First-principles data

HfCl4···HOSiH2OSiH2OH reactant complex on the gas-phase pathway to Hf(OSiH2OSiH2OH)Cl3 + HCl, singlet; second reactant: a molecular model of a pair of neighbouring silanols; surface modeled: silica | r²SCAN-D4//ωB97X-D3(BJ) (remark: not checked against measurements) | ΔH(298 K) relative to separated reactants: -113.8 kJ mol⁻¹
amorphous multicomponent oxide with In, Ga and Zn cations in a mole ratio of 5:1:6, Zn atom (bonded to 4 O at 1.90 to 2.42 Å), defect-free, quenched sample 3 | r²SCAN with semicore states (remark: such values missed their lab check; a learned potential made the glass) | ⁶⁷Zn C_Q: 43.7 MHz
gaseous Nb(NtBu)(NEt2)⁻, anion of: (tert-butylimido)(diethylamido)niobium | ωB97M-V//ωB97X-D3(BJ) (remark: a ground state's spin is unsure; spin-contaminated) | ground state multiplicity M: 2
CH3NH2(a) → CH3NH(a) + H(a) on the Si-terminated (112) face of the tetragonal polymorph of WSi2 | harmonic transition-state theory on optB88-vdW//rev-vdW-DF2 (remark: the same calculation in rev-vdW-DF2 missed its lab check on barriers) | 200 °C forward rate constant, log10(k/s⁻¹): 5.1 | 300 °C forward rate constant, log10(k/s⁻¹): 6.4 | 400 °C forward rate constant, log10(k/s⁻¹): 7.4 | log10 kb (s⁻¹ per site, unit coverages) at 300 °C: -1.0 | base-10 logarithm of the reactive sticking coefficient at 300 °C: -0.2
elemental silicon (Si) (space group No. 227), chromium interstitial at the 30° Shockley partial, Burgers vector 1/6⟨112⟩, line along ⟨110⟩, glide plane (111), core structure: glide set, with its core atoms paired along the line, one defect per 15.4 Å of line | HSE06 on r²SCAN geometries (remark: the same calculation in r2SCAN missed its lab check) | segregation energy to the dislocation for charge state +1, sign chosen so that positive means attraction: 0.57 eV
amorphous In-Ga-Zn oxide (In:Ga:Zn = 1:2:1), Ga atom (neighbours O at 1.83, 1.93 and 1.94 Å; nearest metal Ga at 2.95 Å; 1.74 Å from the defect) with the most spin in its sphere at an O vacancy (charge +1; the missing O was bonded to 3 Ga; nearest metals Ga at 1.7 Å, Ga at 1.9 Å, Ga at 2.6 Å, Ga at 3.4 Å and Zn at 3.4 Å) | r²SCAN (remark: a learned potential made the glass; this form is never the stable one in HSE06) | local s spin magnetization inside the PAW sphere: 0.061 electrons | p contribution to the atom's net spin in its projector augmented-wave (PAW) sphere: 0.077 electrons | d component of the site-projected spin magnetisation (PAW sphere): 0.011 electrons
α-cristobalite SiO2(101) slab bearing 4.9 single silanols (≡Si-OH) per square nanometer of surface, band of the Si-O stretch of OH bonded to Si (mixed with the motion of the slab's own bonds; bend of OH bonded to Si; the higher in wavenumber of 2 such; one mode per cell) at the reacting site before the step O-MoCl4* + H2O → O-MoCl3(OH)* + HCl (earlier: MoCl5 binds at O-H and loses Cl as HCl), 1.6 nm² cell | rev-vdW-DF2 | mean bond distance of the stretching bonds: 1.636 Å
dissociation of OsF2 into OsF and F in the gas phase | ωB97M-V//ωB97X-D3(BJ) (remark: not checked against measurements; includes a large, rough spin-orbit shift) | energy required to break the bond at T = 0 K: 5.16 eV
tetragonal (P42/nmc) phase of ZrO2 doped with Lu on 12.5% of cation sites, with 3.12% of the O sites vacant for charge compensation, stress-free, one quasi-random Zr28Lu4O62 cell | r²SCAN+rVV10 | average Born effective charge of Lu: 3.95 e | average Born effective charge of Zr: 5.39 e | average Born effective charge of O: -2.69 e
(111) surface of germanium with every outermost atom terminated by a single hydrogen atom, etch step (*Ge)3GeH + H2(g) → (*Ge)2GeH2 + *GeH (H2 breaking the Ge-Ge back bond), 1.25 nm² cell | r²SCAN+rVV10 | ZPE correction to Ea (adsorbed state → TS): 0.01 eV | zero-point vibrational energy (ZPVE) contribution to the transition state energy relative to isolated reactants: 0.04 eV | change in zero-point energy upon adsorption, before reaction: 0.02 eV | ΔZPE_rxn (separated reactants → product): 0.14 eV
(0001)-oriented β-Si3N4 with surface concentrations of 6.0 × 10¹⁴ NH2/cm² and 6.0 × 10¹⁴ NH/cm², C atom (bonded to 2 H, C and Zn; one of 2 alike) of intact adsorbed ZnEt2, coverage 0.67 per nm² | PBEsol ΔSCF on r²SCAN+rVV10 geometries (remark: not checked against measurements) | core-level C 1s binding-energy shift (relative to C bonded to 2 H, C and Zn in gaseous ZnEt2): -2.24 eV
[Si(C3H2O4)(OH)4]²⁻ in aqueous solution, trigonal bipyramidal, singlet, ligand bound by 1 carboxyl O; ligand, in any protonation state: malonate | B3LYP-D4/C-PCM with no outer waters | O–H bond length of the H with the most positive partial charge: 0.968 Å | zero-point vibrational energy (ZPVE): 295.2 kJ mol⁻¹ | CN of Si: 5
the reaction Al(acac)* → Al* + acac* on Al-terminated θ-CuAl2(001) precovered with 10.9 O per nm², 1.46 nm² cell, acac: acetylacetonate | harmonic transition-state theory on optB88-vdW//rev-vdW-DF2 (remark: the same calculation in rev-vdW-DF2 missed its lab check on clean surfaces' barriers; the surface itself rearranges; the layer has a lower arrangement that the search missed; the saddle has no imaginary mode on a rigid slab; counts from the reactant's rearranged layer; the top may be too high, as its layer is in a higher form than the reactant's; may include a further rebuilding of the surface; the barrier may be too low, as DFT didn't follow the whole path) | log10 kb (s⁻¹ per site, unit coverages) at 300 °C: -11.1
Ca-doped Sr3Ti2O7 (Ruddlesden-Popper phase, 2 Sr replaced per 2 formula units), lowest arrangement found, stress-free, space group Cc, the ideal Ruddlesden-Popper cell's axes a ≤ b, single domain at 0 K and fixed strain | r²SCAN+rVV10 with PBEsol's Born charges and ε∞ (remark: this method missed its lab check; the cell is polar, so this may be a frozen ferroelectric's response) | lowest eigenvalue of ε(0): 28.6 | intermediate principal component of the diagonalized static dielectric tensor: 84.0 | largest principal component of the total (electronic + ionic) static dielectric tensor: 89.8
one V atom on free-standing graphene with a four-atom hole (one C and its three neighbours) whose 6 rim atoms each carry one H | r²SCAN+rVV10 (remark: this method missed its lab check) | adsorption energy at the most stable site, relative to the isolated atom (positive = bound): 2.34 eV | E_f at the lowest-energy site (μ_V = bulk V): 2.57 eV | energy relative to an adatom on the pristine sheet at its deepest site: -1.26 eV
α-Ga2O3 (space group R-3c), interstitial Co | DD-RSH-CAM (remark: a lower state may be missing; a charge may not be stable; the carriers may be the host's own; a further charge may be stable; this method missed its lab check) | highest stable charge state: 4 e
w-ZnO with a 180° domain wall on (10-10), the zigzag inversion boundary IDB* | r²SCAN+rVV10 (remark: this method missed its lab check) | expansion normal to the domain wall: 7 pm
gas-phase reaction Si(CH3)3(N(CH3)2) + Si(NH2)4 → Si(CH3)3(NHSi(NH2)3) + HN(CH3)2, second reactant: a molecular model of an amino group; surface modeled: silicon nitride | ωB97M-V//ωB97X-D3(BJ) | Eckart tunneling correction factor for the highest transition state at 100 °C: 1.1 | Eckart tunneling correction factor for the highest transition state at 200 °C: 1.1 | Eckart tunneling correction factor for the highest transition state at 300 °C: 1 | Eckart tunneling correction factor for the highest transition state at 400 °C: 1
antipolar Pbca phase of HfO2 with 6.25% Si substitution on the cation sublattice, clamped to the polar phase's (111) plane at -2% biaxial strain, in its own lowest orientation, one quasi-random Hf30Si2O64 cell | r²SCAN (remark: not checked against measurements) | computed bandgap (counting any defect levels): 4.50 eV
amorphous HfO2 film surface with an areal OH density of 6.7/nm², reaction [C2H5O]* + Ru(tmm)(CO)3 → [C2H5O]Ru(tmm)(CO)2* + CO (Ru(tmm)(CO)3 = tricarbonyl(trimethylenemethane)ruthenium) at a full inhibitor layer of ethanol (bound by EtOH + OH* → C2H5O* + H2O; 5.9 per nm²), less one molecule per cell,, 1.19 nm² cell, gas at 10 Pa | transition-state theory on rev-vdW-DF2//r²SCAN+rVV10 (remark: not checked against measurements; a higher saddle may lie on the way; from a constrained structure, not a true saddle; one patch of a glass that a learned potential made; the constraint may raise the top; with estimated vibrations) | log₁₀ of the net reaction rate per surface site (s⁻¹) at 150 °C, side reactions ignored: -36.1 | log₁₀ of the net reaction rate per surface site (s⁻¹) at 250 °C, side reactions ignored: -29.3 | log₁₀ of the net reaction rate per surface site (s⁻¹) at 350 °C, side reactions ignored: -24.7
anatase-phase TiO2 with 1 Pb substituted for Ti and 1 O atom removed in a cell of 16 formula units, lowest arrangement found, stress-free, space group Pm | HSE06 on r²SCAN+rVV10 geometries (remark: not checked against measurements) | computed bandgap: 3.24 eV
a-In-Zn-O (cation ratio In:Zn = 5:1), O atom (of a hydroxyl; neighbours In at 2.25 Å (which has 6 O), In at 2.25 Å (6 O), In at 2.45 Å (5 O); H at 0.987 Å; 0.99 Å from the defect) at an O vacancy holding two H (charge +2; as one H on metal and a hydroxyl; the missing O was bonded to 3 In; nearest metals In at 2.1 Å, In at 2.1 Å, In at 2.3 Å, In at 3.4 Å and In at 3.6 Å) | LAK ΔSCF on r²SCAN geometries (remark: a learned potential made the glass; includes a lasting rearrangement of the glass; without the cell's charged background, about 0.2 eV higher per unit of positive charge) | ΔBE(O 1s) relative to the O mean in the defect-free film: 1.39 eV
Si22C22O33H66 model of organosilicate glass (SiCOH) with a methyl-to-silicon ratio of 1, reaction Si-CH3 + HF → Si-F + CH4 of one molecule with one Si-CH3 bond, at one 1.84 Å bond picked as typical, with the attacked Si bonded to 3 O and 1 C, and the leaving C to 3 H and 1 Si at angles of 109°, 111° and 113° to the bond | r²SCAN+rVV10 (remark: the glass is a bond-switching model) | zero-point contribution to the precursor-state energy (referenced to the gas-phase molecule and pristine glass): 0.07 eV | zero-point vibrational energy (ZPVE) correction to the saddle-point energy relative to the free molecule and the gas-free glass: -0.02 eV | reaction zero-point correction ΔZPE (vs. free gas and empty glass, by-product outgassed): 0.04 eV
rutile TiO2 supercell (8 formula units) containing 1 oxygen vacancy and 2 Al substituting for Ti, lowest arrangement found, (110) film clamped to the lattice of RuO2, space group Cm, the ideal rutile cell's axes a ≤ b, single domain at 0 K and fixed strain | GGA-PBEsol (remark: the same calculation in r2SCAN+rVV10 missed its lab check; the cell is polar, so this may be a frozen ferroelectric's response; undoped rutile TiO2 comes out much too soft) | avg. static dielectric constant κ: 42.9 | out-of-plane static dielectric constant: 30.3 | a-axis static dielectric constant: 31.7 | static relative permittivity along the b axis: 31.7 | static permittivity εc: 65.5
N on an outer site of S in free-standing monolayer TiS3 | dielectric-dependent range-separated hybrid r²SCAN (remark: such values missed their lab check) | (1+/0) charge transition level above the VBM: -0.14 eV | donor ionization energy (1+/0): 1.65 eV | absolute (+1/0) transition level (vacuum level = 0): -6.17 eV | acceptor ionization energy (0/1−): 0.77 eV | (0/1−) charge transition level below the CBM: 0.74 eV | absolute (0/-1) transition level (vacuum level = 0): -5.26 eV
monoclinic zirconium oxide, H-F pair (H_i–F_i), charge +1, spin 1/2, about C1 symmetry, nucleus: O with 3 Zr at 2.07 to 2.18 Å and 1 O at 2.25 Å, 2.25 Å from the atom with the most spin | DD-PBE0 on HSE06 geometries | ¹⁷O isotropic hyperfine coupling constant: -48.3 MHz | uniaxial hyperfine constant b of the oxygen-17 nucleus (A∥ = a + 2b): -34.1 MHz | ¹⁷O NQCC: -3.02 MHz | atomic spin population (Voronoi partitioning): 0.203 electrons
amorphous SiO2 with one OH group per six Si atoms (Si36O75H6 model), reaction Si-O + HF → Si-F + H-O of one molecule with one Si-O bond, at one 1.61 Å bond picked as typical, with the attacked Si bonded to 4 O, and the leaving O to 2 Si at an angle of 156° to the bond | transition-state theory on r²SCAN+rVV10 (remark: not checked against measurements; the glass is a bond-switching model; may be several orders of magnitude too high; rough, as the saddle's unstable mode wasn't resolved; the attacked bond doesn't fully break; no tunnelling or back reaction) | common logarithm of the rate constant in s⁻¹ at T = 25 °C, given a molecule neighboring the bond: -8.3 | log10 per-bond rate (s⁻¹, equilibrated with 1 bar of gas, 25 °C): -12.1
Si(OH)F2–SiH3 in aqueous solution, before any attack on the bond shown by the dash | ωB97M-V/SMD//B3LYP-D4 | Wiberg index of the scissile Si–Si bond to the leaving group: 0.93 | IAO charge on the central Si atom: 1.64 e | IAO charge q(Si) of the leaving atom: 0.35 e | HOMO energy: -11.064 eV | LUMO energy (may be a diffuse state): 0.786 eV
an isolated pair of neutral Cs and Os atoms, lowest electronic state found, head-on collision, by centre-of-mass energy | scalar-relativistic r²SCAN (remark: not checked against measurements) | internuclear separation at closest approach for E = 300 eV: 1.021 Å | internuclear separation at closest approach for E = 1000 eV: 0.765 Å | internuclear separation at closest approach for E = 3000 eV: 0.564 Å
gaseous (allyl)(cyclopentadienyl)palladium (PdCp(allyl)), C atom (bonded to H, 2 C and Pd; C-C 1.40 to 1.44 Å, C-Pd 2.41 Å; one of 5 alike), isolated molecule | r²SCAN+rVV10 | bond distance R(C–H): 1.08 Å
In(CH3)3 + BCl3 → In(CH3)2Cl + BCl2CH3 TS (ligand exchange, gas phase), singlet path | ωB97X-D3(BJ) | length of the breaking In–C bond: 2.23 Å | In-C Mayer bond order (breaking bond): 0.78 | length of the breaking B–Cl bond: 1.81 Å | B-Cl Mayer bond order (breaking bond): 1.09 | d(In–Cl) of the forming bond: 2.73 Å | Mayer bond order (MBO) of the In–Cl bond being formed: 0.22
zinc blende boron monophosphide, In replacing B (In_B), neutral | HSE06 (partly with r²SCAN force constants) + T-matrix and Boltzmann transport (remark: the same calculation in r2SCAN missed its lab check; from a small supercell, whose images affect the defect strongly) | κ_lat(300 K) at a defect concentration of 1×10¹⁷ cm⁻³: 528 W/(m·K) | phononic thermal conductivity at 300 K with 1 × 10¹⁸ defects per cubic centimeter: 491 W/(m·K) | lattice thermal conductivity κl (300 K, 1e19 defects/cm³): 357 W/(m·K) | κL at 300 K with 1 × 10²⁰ defects/cm³: 146 W/(m·K)